Computed values

| Crystal | Symmetry | Case | Functional | Remark | Work function [eV] |
|---|---|---|---|---|---|
| Mg2PtAl | P63/mmc | (11-20) surface, 10.9 Å film | HSE06 | - | 4.31 |
| CrSeI | No. 59 | 2D slab, 3-layer slab | HLE17 | doubtful | 7.16 |
| Sn₂Au₃Sb | - | (110) slab, ~13 Å thick, indexed on the ordered crystal's axes, outermost Sn replaced by Si | HISS | - | 4.97 |
| Co₃MnB₂ (110) | No. 42 | 3.6 Å slab | PBEsol | - | 4.44 |
| SnTaSe₂ (11-20) | No. 194 | 8.5 Å slab | HSE06 | - | 4.30 |
| MoPd3 | R-3m | (11-20) surface, 8.2 Å film | PBEsol | - | 4.68 |
| Al₂PdPt₈ (001) | No. 12 | 11.9 Å slab | r2SCAN+SOC | - | 4.95 |
| PdTa (110) | No. 123 | 5.9 Å slab | HSE06 | - | 4.29 |
| Sr₆SiSn₂ (10-10) | No. 189 | 7.5 Å slab | HSE06 | - | 2.56 |
| CoIrMo₂ (110) | No. 123 | 3.8 Å slab | HISS | - | 4.34 |
| In₅PAs₄ (100) | No. 139 | 4.0 Å slab | HSE06 | - | 4.65 |
| Sc₄Y₅Mg (110) | No. 123 | 4.9 Å slab | HISS | - | 2.56 |